Simulation summary

Within r2SCAN+rVV10, an M-phase (P21/c) HfO2 (011) film with 8 layers of metal ions and vacuum on both sides (each surface carrying 2 added H2O per 37 Å²) (remark: not checked against measurements; sensitive to the arrangement of H; the k-mesh can miss a band edge) is found to have an ionisation energy (mean of both faces) of 6.80 eV, an electron affinity (mean of both faces) of 2.10 eV and a theoretical band gap (counting any surface states) of 4.7 eV.
Within HSE06 on r2SCAN+rVV10 geometries, a free-standing (112) film of 6 cation layers cut from tetragonal (P42/nmc) ZrO2 (indexed on a 3.6 × 3.6 × 5.2 Å cell, bare, held to its symmetry) (remark: not checked against measurements; keeps its phase only while its symmetry is held; the k-mesh can miss a band edge) is found to have an ionisation energy (mean of both faces) of 6.22 eV, an electron affinity (mean of both faces) of 1.29 eV and a theoretical band gap (counting any surface states) of 4.9 eV.
Within one-shot HSE06 on r2SCAN+rVV10 orbitals and geometries, a free-standing (112) film of 8 cation layers cut from tetragonal (P42/nmc) Hf0.5Zr0.5O2 (indexed on a 3.6 × 3.6 × 5.2 Å cell, Hf and Zr in alternate planes, at -1.5% biaxial strain, bare) (remark: not checked against measurements; the k-mesh can miss a band edge) is found to have an ionisation energy (face with the higher vacuum level) of 6.74 eV, an ionisation energy (face with the lower vacuum level) of 6.68 eV, an electron affinity (face with the higher vacuum level) of 2.10 eV, an electron affinity (face with the lower vacuum level) of 2.04 eV and a theoretical band gap (counting any surface states) of 4.6 eV.